Simulation summary

OFR2 gives a sheet of Sb3Se4 a work function of 4.48 eV.
r²SCAN+SOC gives a (101)-oriented surface of intermetallic YHfCu4 in P4/mmm (film thickness 9.3 Å) a calculated band gap of 0.00 eV.
r2SCAN predicts that GaBPAs in R3m (under -1.2% of biaxial strain in the (0001) plane (on the ordered crystal's own axes)) has a calculated widest gap near the Fermi level of 0.851 eV and a calculated gap between filled and empty levels of 0.851 eV.
r²SCAN+D3(BJ)-ATM predicts that YSeF in P4/nmm has a calculated band gap of 1.45 eV.
LDA gives intermetallic CoNi in P-6m2 a density of states within about 0.4 eV of the Fermi level of 1.165 states/eV per atom, a spin polarisation near the Fermi level of -63.94 %, a largest spin moment on one atom of 1.612 μB, a magnetocrystalline anisotropy (positive for an easy axis) of 0.068 meV/atom, a magnetocrystalline anisotropy per volume (positive for an easy axis) of 1.056 MJ/m³ and an orbital moment of the most magnetic element of 0.074 μB. Experimentally, Co0.5Ni0.5 (alloy, Fm-3m) has a magnetic anisotropy constant of -0.0108 MJ/m³ (293 K, K1; composition in %). Experimentally, CoNi (Fm-3m) has an ordered moment of 1.8 μB (for Co, neutron diffraction).
r²SCAN+D3(BJ) gives a (101)-oriented surface of intermetallic Y5Sc4In4 in I4/m (film thickness 13.2 Å) a density of states within about 0.2 eV of the Fermi level of 1.000 states/eV per atom.
HISS gives a (11-20)-oriented surface of intermetallic FeCo7 in P-6m2 (film thickness 6.1 Å) (remark: doubtful: it includes the strain energy of another functional's geometry) a surface energy of 1.06 J/m2.
r2SCAN predicts that LaCoIrGe2 (lanthanum cobalt iridium germanide) in I-4m2 has a volume of 18.0 Å³/atom.
r2SCAN predicts that ScRuAl5 in P4/mmm has a density of states within about 0.4 eV of the Fermi level of 0.354 states/eV per atom.
PBEsol predicts that a sheet of ZrTiS2Se2 (remark: doubtful) has a work function of 5.46 eV.
r²SCAN+SOC gives a (010)-oriented surface of LaZn2GaGe (lanthanum zinc gallium germanide) in Imm2 (film thickness 8.6 Å) a work function of 3.93 eV.
r2SCAN gives a (100)-oriented surface of BaRh2GaAs (barium rhodium gallium arsenide) in I4mm (film thickness 6.3 Å) a mean distance to the nearest neighbour of 2.600 Å, a distance between the film's outermost nuclei of 4.911 Å and a shortest distance between two atoms of 2.341 Å.